We ran r2SCAN on r2SCAN+rVV10 geometries on the reaction Hf-O + HF → Hf-F + H-O of one molecule with one Hf-O bond in amorphous La2Hf2O7 (lowest found in a search over such bonds) (remark: the same calculation in r2SCAN+rVV10 missed its lab check on reaction energies; a learned potential made the glass; the search is unsure in glasses with a metal; may be too high, as the bonds picked for it gave no value; the attacked bond doesn't fully break) and found that its reaction energy (from the free gas and the empty glass, negative if favourable) is -1.47 eV.

We ran optB88-vdW//rev-vdW-DF2 on NH2(ads) → NH(ads) + H(ads) on Mo(321) with a preadsorbed NH density of 14.4 nm⁻² (periodic surface cell of 1.11 square nanometres) (remark: not checked against measurements; the search may have missed a lower arrangement of the layer) and found that its reaction energy (each species adsorbed separately) is 0.13 eV.

We ran RPBE//rev-vdW-DF2 on CH3CCH3* → CH3CCH2* + H* on the Mo/Si-terminated (110) surface of tetragonal MoSi2 (remark: not checked against measurements) and found that its reaction energy (each species adsorbed separately) is 0.15 eV.

When the reaction Al(CH3)2* + RuF5* → Al(CH3)2F* + RuF4* on Al/Ru-terminated RuAl(110) is calculated with r2SCAN+rVV10//rev-vdW-DF2 (remark: this method puts whole depositions too far uphill; the energy of spin polarization is rev-vdW-DF2's; the slab's lower magnetic state isn't used), the reaction energy (each species adsorbed separately) is -1.54 eV.

We ran rev-vdW-DF2 on the reaction ZrCl4* + Al* → ZrCl3* + AlCl* on Al-terminated D023-ZrAl3(110) (remark: this method puts whole depositions too far uphill) and found that its reaction energy (each species adsorbed separately) is 0.82 eV.

When the reaction AlH(CH3)2* → Al(CH3)2* + H* on Al-terminated γ-TiAl(110) precovered with 17.5 F per nm² (periodic surface cell of 1.37 square nanometres) is calculated with r2SCAN+rVV10//rev-vdW-DF2 (remark: this method puts whole depositions too far uphill; the surface itself rearranges; an adsorbed state may be short-lived; it may split as it lands; the layer has a lower arrangement that the search missed; the search may have missed a lower arrangement of the layer; may include a further rebuilding of the surface; the slab's lower magnetic state isn't used), the reaction energy (each species adsorbed separately) is -0.84 eV.

When the etch step *PH2 + *PH → *P + PH3(g) (PH3 forming from PH2 and a neighbouring PH; once the site has reacted with 3 HCl) on clean GaP(110) surface (lateral cell size: 1.25 nm²) is calculated with rev-vdW-DF2//r2SCAN+rVV10 (remark: not checked against measurements; the initial surface may have a lower form; the product's form varies between like surfaces), the reaction energy (to the separated products) is 1.98 eV and the reaction energy (to the adsorbed products, before desorption) is 1.11 eV.

When the reaction Ni(CH3N(CH3)CH2CHN(CH3)CH3)Cl2* → NiCl2* + CH3N(CH3)CH2CHN(CH3)CH3* on Al-terminated NiAl(100) is calculated with optB88-vdW//rev-vdW-DF2 (remark: this method puts whole depositions too far uphill), the reaction energy (each species adsorbed separately) is -0.28 eV.

We ran r2SCAN+rVV10//rev-vdW-DF2 on the reaction cyclo[C(CH3)(O)CHCHCHCH]* → CH3C(O)CHCHCHCH* on Pt(111) (remark: not checked against measurements) and found that its reaction energy (each species adsorbed separately) is -0.32 eV.

When bromine loss from adsorbed SiH3Br (SiH3Br* → SiH3* + Br*) on the Si/Ti-terminated C54-TiSi2(131) slab with bulk axes a < b < c is calculated with rev-vdW-DF2 (remark: not checked against measurements), the reaction energy (each species adsorbed separately) is -1.11 eV.

We ran rev-vdW-DF2 on r2SCAN+rVV10 geometries on the reaction Al-O + H2 → Al-H + H-O of one molecule with one Al-O bond in LaAlO3 (amorphous) (for cleavage of an individual 1.76 Å Al–O bond chosen for a low-lying transition state, target Al bearing 4 O, departing O shared by 1 Al and 3 La at 84°, 123° and 131° to that bond) (remark: the same calculation in r2SCAN+rVV10 missed its lab check on reaction energies; a learned potential made the glass; other bonds change too; the search is unsure in glasses with a metal; the attacked bond doesn't fully break) and found that its reaction energy (from the free gas and the empty glass, negative if favourable) is 0.47 eV.

When Cl transfer to the surface (WO2Cl2* → WO2Cl* + Cl*) on the Si-terminated (112) slab of tetragonal WSi2 with a preadsorbed O layer of 12.9 atoms nm⁻² (periodic surface cell of 1.24 square nanometres) is calculated with optB88-vdW//rev-vdW-DF2 (remark: this method puts whole depositions too far uphill; the surface itself rearranges; an adsorbed state may be short-lived; it may split as it lands; the layer rearranges into a higher form than its reference, and a lower one may exist; may include a further rebuilding of the surface), the reaction energy (each species adsorbed separately) is -0.92 eV.

When the etch step (*N)2Si(OH)2 + H2O(g) + H2O(g) → (*N)Si(OH)3 + *NH + H2O(g) (H2O breaking the Si-N back bond, with a second H2O as the proton's relay; once the site has reacted with 1 H2O; the site also has a dative bond to *NH2) on (0001) surface of β-Si3N4 terminated by OH (6.0 nm⁻²) and NH (6.0 nm⁻²) (lateral cell size: 1.50 nm²) is calculated with rev-vdW-DF2//r2SCAN+rVV10 (remark: not checked against measurements; other bonds change too; the surface is metastable, as it has a lower form), the reaction energy (from the separated reactants to the separated products, at the best site found) is -1.73 eV.

We ran optB88-vdW//rev-vdW-DF2 on adsorbed CH2NCCH splitting into adsorbed CHCN and CH2 on θ-CuAl2(101) (Al/Cu-terminated) (remark: not checked against measurements) and found that its reaction energy (each species adsorbed separately) is -0.56 eV.

When the reaction O-H* + AlMe2(OiPr) → O-AlMe(OiPr)* + CH4 (first ligand exchange) on hydroxylated m-ZrO2(-111) slab carrying 4.5 bridging OH groups per square nanometre (computational cell spanning 1.33 nm^2) is calculated with RPBE//r2SCAN+rVV10 (remark: not checked against measurements), the reaction energy (from the separated reactants to the separated products) is -2.61 eV, the reaction energy (from the separated reactants to the separated products, at the best site found) is -2.73 eV, the reaction energy (from the separated reactants to the adsorbed products, before desorption) is -2.51 eV and the desorption energy of the gaseous product is -0.09 eV.

When the elementary step CH3OH* → CH2OH* + H* on Rh(111) precovered with 1.9 cyclopentadienyl groups per nm² (periodic surface cell of 1.57 square nanometres) is calculated with RPBE//rev-vdW-DF2 (remark: not checked against measurements), the reaction energy (each species adsorbed separately) is 0.28 eV.